crystal & system & method & remark & isotropic ¹⁴N hyperfine coupling a [MHz] & axial ¹⁴N hyperfine coupling b (A∥ = a + 2b) [MHz] & quadrupole coupling eQVzz/h of ¹⁴N [MHz] & net spin on the atom (in its Voronoi cell) [electrons] \\
\hline
beta-trisilicon tetranitride & boron-oxygen pair (B$_{Si}$–O$_{N}$), charge -1, spin 1/2, on the N site with 3 Si at a mean 1.74 Å, about C1 symmetry, nucleus: N with 1 B at 1.54 Å and 2 Si at 1.70 to 1.71 Å, 1.54 Å from the atom with the most spin & PBEsol on HSE06 geometries & this charge is never the stable one & 14.0 & 1.77 & -2.26 & 0.045 \\